Simulation summary

We ran CCSD(T)//ωB97X-D3(BJ) on gaseous SnMeI3 (name: triiodo(methyl)tin) (remark: not checked against measurements) and found that its vertical ionisation energy (VIE) is 9.38 eV, its adiabatic IE is 8.98 eV and its adiabatic electron affinity EA_ad is 2.14 eV.
We ran LAK on r2SCAN geometries on an O atom (neighbours Ga at 1.91 Å (which has 3 O), Ga at 1.99 Å (5 O), Zn at 2.04 Å (4 O), Zn at 2.09 Å (4 O); 2.94 Å from the defect) at an O vacancy (charge +1; the missing O was bonded to 2 Ga and 1 Zn; nearest metals Ga at 1.8 Å, Zn at 2.0 Å, Ga at 2.6 Å, Ga at 3.0 Å and Zn at 3.5 Å) in InGaZnO4 (amorphous, quench rate = 3 K/ps) (remark: not checked against measurements; a learned potential made the glass; this form is never the stable one in HSE06) and found that its isotropic component of the ¹⁷O hyperfine tensor is -48.7 MHz, its ¹⁷O hyperfine principal value (smallest in magnitude) is -40.0 MHz, its ¹⁷O hyperfine principal value (intermediate in magnitude) is -40.4 MHz and its ¹⁷O hyperfine tensor eigenvalue of greatest magnitude is -65.6 MHz.
We ran r2SCAN on r2SCAN+rVV10 geometries on a polar o-phase (Pca21) ZrO2 (001) film with 6 layers of metal ions and vacuum on both sides (c as polar axis, positive polar surface functionalized with NH2⁻ and negative one with H⁺, areal density 1 per 27 Å² each) (remark: not checked against measurements; sensitive to the arrangement of H) and found that its vacuum level of the positively polarized surface relative to the negatively polarized surface is -1.35 eV.
We ran r2SCAN on tetragonal HfO2:Sn (P42/nmc, Sn at 6.25% of cations) (epitaxial constraint: polar phase (111), biaxial strain +2%, orientation of lowest energy for this phase, 1 SQS, Hf30Sn2O64) (remark: not checked against measurements; the tetragonal cell is distorted, and is tetragonal only on average) and found that its shortest edge length of the pseudo-cubic unit cell is 5.089 Å, its intermediate pseudo-cubic cell parameter is 5.096 Å and its largest of the three pseudocubic cell lengths is 5.235 Å.
When O2 adsorbed on the clean GaAs(110) surface (intact molecule, surface coverage 0.74 nm^-2) is calculated with r2SCAN+rVV10 (remark: this method missed its lab check; a bond of the surface opens), the electronic adsorption energy ΔE_ads, exothermic negative is -0.89 eV.
We ran r2SCAN on an O atom (bonded to 3 In and 1 Zn; 3.40 Å from the defect) at an O vacancy (charge 0; the missing O was bonded to 2 In and 1 Zn; nearest metals Zn at 1.7 Å, In at 1.7 Å, In at 2.1 Å, In at 3.2 Å and In at 3.4 Å) in amorphous oxide of In and Zn in the atomic ratio 1:1 (remark: such values missed their lab check; a learned potential made the glass) and found that its ¹⁷O quadrupolar coupling constant C_Q is -1.31 MHz and its asymmetry parameter of the nuclear quadrupole interaction is 0.40.
When the gas-phase dissociation Zr(NH2)3(NMe2)⁺ → Zr(NH2)3⁺ + NMe2 is calculated with ωB97M-V//ωB97X-D3(BJ) (remark: not checked against measurements), the D(0 K) is 2.35 eV.
When Er_Si in α-Si3N4 (Wyckoff 6c, CN = 4 (N), d_avg = 1.74 Å, growth conditions minimizing the formation energy, with μ_Er − μ_Er(element) = -3.09 eV and μ_Si − μ_Si(element) = -1.6 eV) is calculated with r2SCAN with HSE06 band edges (remark: not converged with the cell's size; an unsure finite-size correction; the guest's 4f shell is frozen; not checked against measurements), the defect formation energy at the valence band maximum (q = +3) is 3.77 eV.
We ran ωB97M-V//ωB97X-D3(BJ) on the gas-phase dissociation IrCp(C2H4) → IrCp + C2H4 (remark: not checked against measurements) and found that its bond cleavage energy at 0 K is 2.84 eV.
When the reaction CCHCHCCCHO* + O* → CCHCHCCCO* + OH* on Rh(211) is calculated with RPBE//rev-vdW-DF2, the activation barrier with respect to the separately adsorbed reactants is 1.47 eV.
When the gas-phase reaction Al(CH3CH(CH3)O)(CH3)2 + Si(NH2)(OSiH3)3 → Al(NHSi(OSiH3)3)(CH3)2 + CH3CH(CH3)OH (second reactant: a molecular model of an amino group on oxide; surface modeled: silicon oxynitride) is calculated with ωB97X-D3(BJ), the r(Al–O) of the reacting bond in the first reactant is 1.70 Å, the MBO(Al–O) for the reacting bond in the first reactant is 1.14, the q(Al) (Hirshfeld, reactant 1) is 0.61 e, the length of the reacting H–N bond in the second reactant is 1.01 Å and the Mayer bond order in reactant 2 of the H–N bond involved in the reaction is 0.93.
We ran RPBE on rescaled r2SCAN geometries on a freestanding 0.86-nm-diameter nanowire oriented along the [10-10] direction of Ru (#194) (periodic cell of 20 atoms, current parallel to the wire, at 300 K) (remark: not checked against measurements; functionals differ widely on its moments) and found that its ballistic conductance is 6.03 G₀, its Sharvin conductance per unit area is 0.793 ×10¹⁵ S/m², its area-normalized ballistic conductance relative to bulk is 0.574, its relative conductivity σ/σ_bulk (constant-τ approximation, same τ for both) is 0.170 and its G↑/(G↑ + G↓) in the ballistic limit (↑ = majority spin) is 53 %.
We ran rev-vdW-DF2 on the band of the O-H stretch of hydrogen-bonded OH bonded to Si (the lower in wavenumber of 2 such; one mode per cell) at the reacting site after the step O-H* + Hf(OMe)4 → O-Hf(OMe)3* + MeOH on α-cristobalite SiO2(101) with a single-silanol density of 4.9 nm⁻² (slab model with a cell area of 1.6 nm²) (remark: such values missed their lab check in r2SCAN+rVV10; the product may have lower forms) and found that its harmonic vibrational wavenumber ν̃ is 3152 cm-1.
When gaseous ReO2Br (name: bromodioxorhenium) is calculated with B2GP-PLYP-D3(BJ)//ωB97X-D3(BJ), the S–T gap E_triplet − E_singlet (without ZPVE) is 0.42 eV.
When the dissociative (e,2e) reaction of gas-phase HCOF leading to neutral HCO and the F⁺ ion is calculated with r2SCAN-D4//ωB97X-D3(BJ) (remark: not checked against measurements), the thermodynamic threshold energy at 0 K is 22.64 eV.
We ran HSE06 on r2SCAN geometries on an O atom (bonded to 3 In and 1 Ga; 3.26 Å from the defect) at interstitial H (charge -1; as a hydroxyl; nearest metals Zn at 2.3 Å, In at 2.6 Å, In at 2.7 Å, In at 3.0 Å and In at 3.0 Å) in amorphous In-Ga-Zn oxide (In:Ga:Zn = 2:1:1) (remark: such values missed their lab check; a learned potential made the glass; it may ionize in a larger cell; metals trap two of the electrons, and in HSE06 such forms are almost never as stable as charge +1) and found that its ¹⁷O quadrupolar coupling constant C_Q is -3.40 MHz.
When an In atom (bonded to 5 O; 2.67 Å from the defect) at an O vacancy holding two H (charge +2; as one H on metal and a hydroxyl; the missing O was bonded to 1 Ga and 3 Zn; nearest metals Ga at 1.8 Å, Zn at 2.1 Å, Zn at 2.3 Å, Zn at 2.8 Å and Zn at 3.3 Å) in amorphous InGaZnO_x (In/Ga/Zn molar ratio 1/3/6) is calculated with r2SCAN (remark: such values missed their lab check, which had only other elements; a learned potential made the glass; the structure isn't a minimum in HSE06), the ¹¹⁵In NMR quadrupolar coupling parameter C_Q is 184 MHz and the asymmetry parameter of the nuclear quadrupole interaction is 0.09.
When an O vacancy holding two H (charge +1; as H2; the missing O was bonded to 3 Ga; nearest metals Ga at 1.8 Å, Ga at 2.2 Å, Ga at 2.3 Å, Ga at 3.3 Å and In at 3.4 Å) in amorphous oxide of In and Ga in the atomic ratio 1:1 is calculated with LAK on r2SCAN geometries (remark: not checked against measurements; a learned potential made the glass; it may ionize in a larger cell; this form is never the stable one in HSE06), the RMS field spread σB of the whole In, Ga and H EPR hyperfine pattern about its center of gravity is 129.1 mT, the root-mean-square width of the entire electron spin resonance spectrum arising from indium, gallium and hydrogen hyperfine interactions (neglecting the nucleus that broadens it most) is 57.8 mT and the PR_spin (fraction of cell, ≈180 atoms) is 0.054.
When an Ga3≡N• dangling bond near the Si3N4/polar GaN interfaces (0.8 Å into the GaN from interface 2, the N face, (000-1), of GaN against Si3N4, total charge 0, reaction: N-H + H′2 → N-H′ + HH′) is calculated with r2SCAN+rVV10 + transition-state theory with a kT/h prefactor (remark: one path at one site in one model; more than one step, with one saddle converged; not checked against measurements), the log10 kf (kf in s⁻¹, ZPE-corrected) at 125 °C is -7.1, the log10 kf (kf in s⁻¹, ZPE-corrected) at 400 °C is 1.3, the zero-point-corrected log10 of the reverse reaction rate in s⁻¹ at 125 °C is -7.1 and the zero-point-corrected log10 of the reverse reaction rate in s⁻¹ at 400 °C is 1.3.
We ran ωB97M-V/SMD//B3LYP-D4 on the Zr(OH)3-NHZr(OH)3 + H3O⁺ acid hydrolysis reaction (aq, Zr–N cleavage, cluster model of oxidized Zr nitride surface) (3 extra explicit H2O, [etchant] = 1 M, hydrolysis pathway) (remark: this method missed its lab check; the change with temperature is unreliable; rough, as its top isn't a saddle; the metal has fewer neighbors than in many solids, so may react far more easily than its film; the metal may hold too few waters; ωB97M-V's barriers on metals are below measured ones; forms with a further bridge, which can be much lower, were left out) and found that its overall free-energy barrier ΔG‡ (80 °C, largest climb from the reactants or any earlier minimum) is 54.6 kJ mol⁻¹, its lg(k/s⁻¹) per bond from Eyring theory at 80 °C and c(etchant) = 1 mol/L is 4.8, its overall free-energy barrier ΔG‡ (160 °C, largest climb from the reactants or any earlier minimum) is 54.7 kJ mol⁻¹ and its lg(k/s⁻¹) per bond from Eyring theory at 160 °C and c(etchant) = 1 mol/L is 6.4.
We ran ωB97X-D3(BJ) on gaseous RhO(OH)2⁻ (singlet, anion of: dihydroxooxorhodium) (remark: a ground state's spin is unsure) and found that its charge on the Rh atom from Hirshfeld population analysis (HPA) is 0.24 e, its net Hirshfeld charge on the single-atom oxygen ligand of the central rhodium is -0.51 e and its net charge of each hydroxo group from Hirshfeld population analysis is -0.37 e.
When Ge-Si bond breaking by HF(aq) in SiGe modeled as a Ge(OH)2F-SiH3 cluster (3 additional explicit water molecules, 1 M etchant, associative mechanism) is calculated with PBE0-D3(BJ)/SMD//B3LYP-D4 (remark: this method missed its lab check; the change with temperature is unreliable; ωB97M-V's barriers for Ge and SiGe are far above those from measured etch rates), the lg(k/s⁻¹) per bond from Eyring theory at 80 °C and c(etchant) = 1 mol/L is -16.4.
We ran r2SCAN+rVV10 on rescaled rev-vdW-DF2 geometries on In in place of one Al atom 2.1 Å below the Al/Ni-terminated NiAl(110) surface (remark: the same calculation in rev-vdW-DF2 missed its lab check on pure metals) and found that its substitution energy of In for Al (In referenced to gas-phase InH3 minus 3/2 H2, Al to solid Al) is -0.38 eV and its segregation energy E_seg with respect to the same type of site at a depth of 4.2 Å (negative if this site is favoured) is 0.11 eV.
When an O atom (bonded to 1 Al at 2.00 Å and 5 Ti at 2.23 to 2.38 Å; bonded to the added Al; in the electrode's outer plane) at Al on N's site (2.0 Å into the monoclinic ZrO2(010) from the electrode's outer plane) in a stack of m-ZrO2(010) with TiN(001) top and bottom electrodes and 5.5 additional O atoms per nm² is calculated with r2SCAN ΔSCF (remark: atoms' shifts narrowly missed their lab check; one small model of the interface; includes a wider rearrangement of the stack; atoms move off their sites; the oxide's binding energies are probably too high), the O 1s binding energy relative to the Fermi level, calibrated to one measured line is 530.90 eV.